At the r2SCAN meta-GGA level, extra O atom at an interstitial site near the amorphous HfO2/amorphous InGa3Zn2O8 interface (0.1 Å into the amorphous HfO2 from interface 2, bonded to 1 In + 2 O at charge +2, bonded to 2 Ga + 1 In + 1 Zn at charge -2) (remark: one site in one model; one charge is only metastable; the glass itself may hold the carrier; the defect moves or rebonds away from this site; the same calculation in HSE06 missed its lab check) shows a defect level (0/-1) above EV of a-InGa3Zn2O8 of 1.81 eV. According to RPBE//rev-vdW-DF2, the elementary step HCOOH* → HCO* + OH* over Mo(110) in the presence of 2.7 preadsorbed CH2CHCH2 species per nm² (1.12 nm² cell) (remark: not checked against measurements) has an energy of reaction with all species adsorbed separately of -1.41 eV.